Calculated properties

monoclinic HfO$_{2}$, W-Sr pair ($\mathrm{W_{Hf}}$–$\mathrm{Sr_{Hf}}$), charge -2, spin 1, about C1 symmetry, nucleus: Hf with 7 O at 2.04 to 2.24 Å, 3.53 Å from the atom with the most spin by DFT-HSE06 (remark: hardly checked against measurements for such a metal; the isotropic part lacks core polarization) => hafnium-177 hyperfine interaction tensor eigenvalue closest to zero 3.96 MHz, ¹⁷⁷Hf principal hyperfine coupling constant (middle by magnitude) 4.33 MHz, ¹⁷⁷Hf principal hyperfine coupling constant (largest in magnitude) 4.78 MHz